Calculated properties

SrCaSi [P-62m] by DFT-r2SCAN => magnitude of C<sub>Q</sub>(Ca) 1.43 MHz, max. NQR freq. (Ca) 0.304 MHz
VU<sub>3</sub>K<sub>3</sub>Se<sub>8</sub> [R-3m, rhombohedral] by r²SCAN+rVV10 => magnitude of C<sub>Q</sub>(V) 2.36 MHz, max. NQR freq. (V) 0.507 MHz
Co<sub>2</sub>AsTe<sub>2</sub> [P6<sub>3</sub>/mmc, hexagonal] by r²SCAN+rVV10 => magnitude of C<sub>Q</sub>(As) 75.1 MHz, max. NQR freq. (As) 37.5 MHz, electric field gradient V<sub>zz</sub> at Te -9.81 ×10²¹ V/m², η of the EFG at Te 0.00
ordered Cs<sub>0.5</sub>Rb<sub>0.5</sub>CdF<sub>3</sub> [P4/mmm, tetragonal] by DFT-r2SCAN => magnitude of C<sub>Q</sub>(Rb) 0.369 MHz, max. NQR freq. (Rb) 0.184 MHz, electric field gradient V<sub>zz</sub> at Cd -0.061 ×10²¹ V/m², η of the EFG at Cd 0.00
AmAgFr<sub>2</sub>Cl<sub>6</sub> [Fm-3m, cubic] by r²SCAN+rVV10 => magnitude of C<sub>Q</sub>(Cl) 11.4 MHz, max. NQR freq. (Cl) 5.72 MHz
BaHgSbH [P3m1] by r²SCAN+rVV10 => magnitude of C<sub>Q</sub>(Sb) 304 MHz, max. NQR freq. (Sb) 91.1 MHz, electric field gradient V<sub>zz</sub> at H 0.25 ×10²¹ V/m², η of the EFG at H 0.00, magnitude of C<sub>Q</sub>(H) 0.017 MHz, max. NQR freq. (H) 0.013 MHz
TiZnBi<sub>2</sub>O<sub>6</sub> [P4mm, tetragonal] by r²SCAN+rVV10 => magnitude of C<sub>Q</sub>(Ti) 6.59 MHz, max. NQR freq. (Ti) 1.41 MHz
OsPbTl<sub>2</sub>O<sub>6</sub> [R-3, rhombohedral] by DFT-r2SCAN => magnitude of C<sub>Q</sub>(O) 1.53 MHz, max. NQR freq. (O) 0.433 MHz
HgCuRb<sub>2</sub>Cl<sub>6</sub> [I4/mmm, tetragonal] by r²SCAN+U+rVV10 => magnitude of C<sub>Q</sub>(Cu) 58.2 MHz, max. NQR freq. (Cu) 29.1 MHz
La<sub>3</sub>As<sub>2</sub>S [Immm, orthorhombic] by r²SCAN+rVV10 => magnitude of C<sub>Q</sub>(S) 0.699 MHz, max. NQR freq. (S) 0.401 MHz
Sm4GaSbS9 [Aea2] by DFT-r2SCAN => magnitude of C<sub>Q</sub>(Sb) 340 MHz, max. NQR freq. (Sb) 95.0 MHz
BaMg2Au4Zn [R-3m] by DFT-r2SCAN => magnitude of C<sub>Q</sub>(Mg) 6.16 MHz, max. NQR freq. (Mg) 1.85 MHz, electric field gradient V<sub>zz</sub> at Zn 1.76 ×10²¹ V/m², η of the EFG at Zn 0.00, magnitude of C<sub>Q</sub>(Zn) 5.18 MHz, max. NQR freq. (Zn) 1.55 MHz
ScCaAsO [Pmma, orthorhombic] by DFT-r2SCAN => magnitude of C<sub>Q</sub>(Sc) 51.2 MHz, max. NQR freq. (Sc) 10.9 MHz, electric field gradient V<sub>zz</sub> at As -2.65 ×10²¹ V/m², η of the EFG at As 0.07, magnitude of C<sub>Q</sub>(As) 19.9 MHz, max. NQR freq. (As) 9.97 MHz
KH<sub>2</sub>ICl<sub>8</sub> [P-1, triclinic] by r²SCAN+rVV10 => magnitude of C<sub>Q</sub>(H) 0.151 MHz, max. NQR freq. (H) 0.114 MHz, electric field gradient V<sub>zz</sub> at I 1.72 ×10²¹ V/m², η of the EFG at I 0.37, magnitude of C<sub>Q</sub>(I) 28.6 MHz, max. NQR freq. (I) 8.36 MHz
RuMo<sub>3</sub>V<sub>2</sub> [I4<sub>1</sub>/amd, tetragonal] by DFT-r2SCAN => magnitude of C<sub>Q</sub>(Ru) 33.3 MHz, max. NQR freq. (Ru) 10.0 MHz
Ga<sub>5</sub>CoMg [P4/mmm, tetragonal] by DFT-r2SCAN => magnitude of C<sub>Q</sub>(Co) 3.32 MHz, max. NQR freq. (Co) 0.712 MHz